Task: estimate the r²SCAN+rVV10 result for PbCd₂S₃ (Pmn2₁, orthorhombic).
Answer: shear modulus G 11 GPa and elastic modulus (E) 31 GPa

Task: estimate the r²SCAN result for K₆Li₄Ba₅Mg₅H₃₀ (P1, triclinic).
Answer: shear modulus G 26 GPa and elastic modulus (E) 62 GPa

Task: estimate the r²SCAN result for KLiMgTe₂ (P2₁/c, monoclinic).
Answer: shear modulus G 15 GPa and elastic modulus (E) 36 GPa

Q: What does r²SCAN give for NaSrPd₄Si₄ (P4/mmm, tetragonal)?
A: The shear modulus G is 38 GPa and the elastic modulus (E) is 102 GPa.

Q: What does r²SCAN give for ThTiN₂ (Pnma, orthorhombic)?
A: The shear modulus G is 128 GPa and the elastic modulus (E) is 320 GPa.

Task: estimate the r²SCAN+U result for NiMnO₃ (C2/m, monoclinic).
Answer: shear modulus G 76 GPa and elastic modulus (E) 190 GPa

Q: What does r²SCAN give for RaBa₁₂O₆(O₂)₇ (I4/mmm, tetragonal)?
A: The shear modulus G is 38 GPa and the elastic modulus (E) is 96 GPa.

Task: estimate the r²SCAN result for HfTiNb₂C₄ (Cmmm, orthorhombic).
Answer: shear modulus G 210 GPa and elastic modulus (E) 506 GPa